Computed values

PET-OMat-S (machine-learned potential) predicts that K5Cl3Br2 in Immm has a bulk modulus B0 of 14 GPa. MACE-MPA-0 (machine-learned potential) predicts that Ag2CuSn in Pmn21 has a bulk modulus B0 of 74 GPa. r²SCAN+rVV10 gives Y2NiPtSb2 in P-4m2 a bulk modulus B0 of 105 GPa. MACE-MPA-0 (machine-learned potential) predicts that Co3Pd in Pmmm has a bulk modulus B0 of 179 GPa. GGA-PBEsol predicts that sodium bismuthate(V) in R-3c, no. 167 has a bulk modulus B0 of 104 GPa. GGA-PBEsol predicts that ordered Na0.75Li0.25H in Pm-3m, no. 221 has a bulk modulus B0 of 27 GPa. PET-OMat-S (machine-learned potential) gives Fe4 Mn1 Ni8 Pd1 Pt2 in Fmm2, no. 42 a bulk modulus B0 of 148 GPa. GGA-PBEsol gives Be4CuZn in F-43m a bulk modulus B0 of 133 GPa.